DFT results

- α-Al2O3 (R-3c), Ca on Al's site, charge +2, spin 3/2, about C3 symmetry, nucleus: O with 3 Al at 1.87 to 1.95 Å, 1 O at 2.14 Å and 1 Ca at 2.16 Å, 2.14 Å from the atom with the most spin, mean of 3 alike: r2SCAN on HSE06 geometries (remark: the ground state is unsure) oxygen-17 quadrupole coupling constant (QCC) -6.23 MHz, spin density integrated over the atom's Voronoi cell 0.414 electrons
- MgO (Fm-3m), Ga on Mg's site next to Ti on Mg's site, charge 0, spin 1/2, about C2v symmetry, nucleus: O with 5 Mg at 2.01 to 2.16 Å and 1 Ga at 2.24 Å, 3.5 Å from the atom with the most spin, mean of 2 alike: r2SCAN on HSE06 geometries (remark: this charge is never the stable one) oxygen-17 quadrupole coupling constant (QCC) 0.64 MHz, spin density integrated over the atom's Voronoi cell -0.005 electrons
- β-Ga2O3 (C2/m, monoclinic), complex formed by a zinc-for-gallium substitution and a nitrogen-for-oxygen substitution, charge +3, spin 1/2, on the Ga site with 4 O at a mean 1.84 Å and the O site with 3 Ga at a mean 1.91 Å, about Cs symmetry, nucleus: O with 3 Ga at 1.78 to 1.99 Å, 4.22 Å from the atom with the most spin, mean of 2 alike: r2SCAN on HSE06 geometries oxygen-17 quadrupole coupling constant (QCC) 6.68 MHz, spin density integrated over the atom's Voronoi cell 0.006 electrons
- alpha-quartz SiO2 (P3221), Mg on Si's site next to interstitial K, charge 0, spin 1/2, about C1 symmetry, nucleus: O with 1 Si at 1.63 Å and 1 Mg at 1.88 Å, with the most spin: r2SCAN on HSE06 geometries (remark: HSE06, which gave the structure, may spread the hole too far) oxygen-17 quadrupole coupling constant (QCC) -8.38 MHz, spin density integrated over the atom's Voronoi cell 0.551 electrons
- rutile GeO2, nickel-for-germanium substitution, charge -2, spin 1, about D2h symmetry, nucleus: O with 2 Ge at 1.81 Å and 1 Ni at 1.99 Å, 1.99 Å from the atom with the most spin, mean of 4 alike: r2SCAN on HSE06 geometries (remark: the sign means little, as η is near 1) oxygen-17 quadrupole coupling constant (QCC) -6.99 MHz
- monoclinic HfO2, complex formed by a tin-for-hafnium substitution and a magnesium-for-hafnium substitution, charge -1, spin 1/2, about C1 symmetry, nucleus: O with 1 Sn at 2.04 Å and 2 Hf at 2.07 to 2.18 Å, 2.72 Å from the atom with the most spin: r2SCAN on HSE06 geometries (remark: this charge is never the stable one) oxygen-17 quadrupole coupling constant (QCC) -3.63 MHz, spin density integrated over the atom's Voronoi cell 0.054 electrons
- HfZrO4 (Pc), Ag on Hf's site, polar orthorhombic phase, Hf and Zr in alternate (001) planes, charge 0, spin 1/2, about C1 symmetry, nucleus: O with 2 Hf at 2.10 to 2.14 Å, 1 Zr at 2.19 Å and 1 O at 2.20 Å, 2.2 Å from the atom with the most spin: r2SCAN on HSE06 geometries oxygen-17 quadrupole coupling constant (QCC) -4.34 MHz, spin density integrated over the atom's Voronoi cell 0.335 electrons
- ZrSiO4 (I41/amd), interstitial H, charge 0, spin 1/2, about C1 symmetry, nucleus: O with 1 Si at 1.61 Å and 2 Zr at 2.16 to 2.19 Å, 2.16 Å from the atom with the most spin: DFT-HSE06 (remark: this charge is never the stable one; the sign means little, as η is near 1) oxygen-17 quadrupole coupling constant (QCC) -2.81 MHz, EFG asymmetry (V_xx − V_yy)/V_zz 0.95
- rutile (TiO2), complex formed by a hydrogen interstitial and a gallium-for-titanium substitution, charge -1, spin 1/2, about C1 symmetry, nucleus: O with 3 Ti at 1.87 to 2.04 Å, 2.04 Å from the atom with the most spin: r2SCAN on HSE06 geometries (remark: the sign means little, as η is near 1) oxygen-17 quadrupole coupling constant (QCC) 1.18 MHz
- wurtzite ZnO, iridium-for-zinc substitution, charge +2, spin 1/2, about Cs symmetry, nucleus: O with 4 Zn at 1.94 to 1.98 Å, 5.05 Å from the atom with the most spin, mean of 2 alike: r2SCAN on HSE06 geometries (remark: sensitive to the k-mesh) oxygen-17 quadrupole coupling constant (QCC) -0.41 MHz, spin density integrated over the atom's Voronoi cell 0.007 electrons
- m-ZrO2, gold-for-zirconium substitution, charge 0, spin 1/2, about C1 symmetry, nucleus: O with 3 Zr at 2.08 to 2.18 Å and 1 O at 2.38 Å, 2.38 Å from the atom with the most spin: r2SCAN on HSE06 geometries (remark: this charge is never the stable one) oxygen-17 quadrupole coupling constant (QCC) -2.76 MHz, spin density integrated over the atom's Voronoi cell 0.194 electrons
- bixbyite Y2O3, complex formed by a hydrogen interstitial and a hydrogen interstitial, charge +1, spin 1/2, about C1 symmetry, nucleus: O with 4 Y at 2.21 to 2.33 Å, 2.55 Å from the atom with the most spin: r2SCAN on HSE06 geometries (remark: this charge is never the stable one) oxygen-17 quadrupole coupling constant (QCC) -0.84 MHz, spin density integrated over the atom's Voronoi cell 0.053 electrons
- rutile SnO2, palladium-for-tin substitution, charge -1, spin 1/2, about C2h symmetry, nucleus: O with 1 Pd at 2.04 Å and 2 Sn at 2.05 Å, 2.04 Å from the atom with the most spin, mean of 2 alike: r2SCAN on HSE06 geometries oxygen-17 quadrupole coupling constant (QCC) 7.83 MHz, spin density integrated over the atom's Voronoi cell 0.014 electrons
- tetragonal SrTiO3 (I4/mcm), Zn on Ti's site, charge -1, spin 1/2, about C1 symmetry, nucleus: O with 2 Ti at 1.89 to 2.08 Å and 3 Sr at 2.70 to 2.79 Å, 5.1 Å from the atom with the most spin: DFT-HSE06 (remark: this charge is never the stable one; some of the distortion may be the host's own; the sign means little, as η is near 1) oxygen-17 quadrupole coupling constant (QCC) 1.14 MHz, EFG asymmetry (V_xx − V_yy)/V_zz 0.90
- hafnon (HfSiO4), complex formed by a titanium-for-hafnium substitution and an aluminum-for-silicon substitution, charge +2, spin 3/2, about C1 symmetry, nucleus: O with 1 Al at 1.81 Å and 2 Hf at 2.20 to 2.37 Å, with the most spin: r2SCAN on HSE06 geometries oxygen-17 quadrupole coupling constant (QCC) -11.8 MHz, spin density integrated over the atom's Voronoi cell 0.707 electrons
- InGaZnO4 (P2/m), Li on Zn's site next to Li on Zn's site, Ga and Zn ordered in rows, charge -1, spin 1/2, about Cs symmetry, nucleus: O with 1 Ga at 1.89 Å and 2 Li at 2.01 Å, with the most spin: r2SCAN on HSE06 geometries oxygen-17 quadrupole coupling constant (QCC) -13.7 MHz, spin density integrated over the atom's Voronoi cell 0.809 electrons